DFT-r2SCAN predicts that In₂AuPd₅ [Pbam] has an interband ε2 (3 eV) of 10 and an interband ε2 (5 eV) of 5.4.
DFT-r2SCAN predicts that In₇Pt₄Ba₃ [C2/m] has a states at Fermi level with spin-orbit coupling of 0.42 per eV per atom.
DFT-r2SCAN gives Rh₂NpSi₂ [I4/mmm] an electrons per atom (filled shells, Si 3p) of 2.7 and a band centre from the Fermi level (filled shells, Si 3p) of -3.87 eV.
r2SCAN+rVV10 gives ZnGdKS₃ [Cmcm] a largest spin moment within a sphere of 6.96 μB and a best other order less best altermagnet of -1.5 meV per magnetic atom.